First-principles data

Task: estimate the r²SCAN+U result for the samarium cobalt palladium oxide Sm₂CoPdO₆ (space group P2₁/c, no. 14) (remark: 4f levels left out).
Answer: convex hull distance ΔE_hull 0.0 meV/atom, density 7.88 g/cm3 and net moment of the non-4f electrons 0.00 μB per formula unit

Q: What does r²SCAN+rVV10 give for LaGdSi₂I₂ (space group P3m1, no. 156)?
A: The Si–Si nearest-neighbor distance is 2.41 angstrom, the shortest Gd–Si distance is 3.02 angstrom, the shortest La–Si distance is 3.12 angstrom, the shortest Gd–I distance is 3.16 angstrom and the shortest La–I distance is 3.26 angstrom.

Q: What does r²SCAN give for ordered In₀.₅Al₀.₅Sn (space group P4/mmm, no. 123)?
A: The D(EF) with spin-orbit interaction is 0.43 per eV per atom.

Task: estimate the r²SCAN+U shifted to the HSE06 gap result for AcCrSbO₆ (space group Cc, no. 9).
Answer: refractive index in the long-wavelength limit 2.00, high-frequency dielectric constant 3.99, n(589 nm) 2.06, Δn (long-wavelength limit) 0.074, double refraction for 589 nm light 0.090 and V-number 17

Task: estimate the r²SCAN result for the barium rhodium oxide Ba₆Rh₅O₁₅ (space group R32, no. 155).
Answer: electron DOS effective mass 9.5 m0, conduction-band effective DOS at room temperature 7.3e+20 cm⁻³, energy separation to the next conduction band of the same spin 0.00 eV, hole effective mass mh* 9.0 m0, valence band DOS mass 6.0 m0 and effective valence band density of states (300 K) 3.7e+20 cm⁻³

Task: estimate the r²SCAN result for the scandium tin oxide Sc₃SnO (space group P4/mbm, no. 127).
Answer: volume per atom 17.7 A^3/atom

Q: What does r²SCAN+rVV10 give for C₁₁H₁₆Cl₃N₃OV (space group P2₁, no. 4)?
A: The 2p orbital population per C atom (occupied states) is 2.8, the normalized first moment of the occupied C 2p projected density of states about the VBM is -5.45 eV, the 2p orbital population per O atom (occupied states) is 4.5, the normalized first moment of the occupied O 2p projected density of states about the VBM is -3.63 eV, the 3p orbital population per Cl atom (occupied states) is 5.6 and the normalized first moment of the occupied Cl 3p projected density of states about the VBM is -2.44 eV.

Q: What does r²SCAN+U+rVV10 give for the cobalt palladium chloride CoPdCl₄ (space group C2/c, no. 15)?
A: The cobalt electric field gradient (Vzz) is 8.42 ×10²¹ V/m², the electric field gradient asymmetry η at the cobalt nucleus is 0.35, the absolute value of eQV_zz/h at the cobalt nucleus is 85.5 MHz and the position of the highest-frequency peak in the cobalt NQR spectrum is 18.1 MHz.

Q: What does r²SCAN give for Au₈Ga intermetallic (space group I4/mmm, no. 139)?
A: The volume per atom is 17.4 A^3/atom.

Q: What does r²SCAN+U+rVV10 shifted to the HSE06 gap give for Rb2LiVI6 (space group C2/m)?
A: The computed optical absorption onset relative to Eg is 0.21 eV, the photon energy at which the direct absorption coefficient reaches 10 μm⁻¹ is 2.12 eV, the α at 589 nm (direct transitions only) is 9.3 per μm and the ideal PCE at 0.5 μm absorber thickness (direct transitions only) is 22.0 %.

Task: estimate the r²SCAN+U result for Y2Co(SO4)2(TeO3)2 (space group P-1).
Answer: avg. spin mag. moment per Co (own + induced) 3 μ_B

Task: estimate the r²SCAN result for Sc₄Rh₂AuIn intermetallic (space group R3̄m, no. 166).
Answer: D(EF) with spin-orbit interaction 0.67 per eV per atom